C16H18ClNO2 in P21
functional: r²SCAN+rVV10
electron m* (∥ b): 4.0 m0
electron effective mass along [100]: 4.0 m0
m$_e$* (⊥ ab): 16 m0